tetragonal SrRuIrSi2 (I-4m2), (1 0 0)-oriented surface, 8.3 Å film
functional: r2SCAN
mean density of states in a window of roughly ±0.2 eV centred on E_F: 0.512 states/eV per atom

rhombohedral Sr3ScCrO6 (R-3c)
functional: PBEsol
remark: not the ground state
max. atomic spin moment m_s: 2.368 Bohr magnetons

Mg2Zn3S2Te3 (R3m)
functional: r2SCAN
electron effective mass: 0.23 m0

CsCl-type ruthenium aluminide, palladium dopant on an aluminum site, 1 in 16
functional: HSEsol
mean density of states in a window of roughly ±0.4 eV centred on E_F: 0.567 states/eV per atom

cubic MnAu2Ga (Fm-3m), germanium dopant on a gallium site, 1 in 8
functional: PBEsol
remark: doubtful
net spin magnetisation per cell: 31.42 Bohr magnetons

tetragonal Ir3Ni (I4/mmm)
functional: LDA
mean density of states in a window of roughly ±0.2 eV centred on E_F: 1.277 states/eV per atom
mean Fermi speed: 3.624 10⁵ m/s

tetragonal NbRhCoGa (I-4m2), neutral gallium vacancy, 32-atom cell
functional: r2SCAN
average nearest-neighbor outward relaxation at the defect site: -0.051 Å
max. displacement of host atoms: 0.189 Å

cubic MgLa4Co (F-43m)
functional: r2SCAN
mean density of states in a window of roughly ±0.4 eV centred on E_F: 1.045 states/eV per atom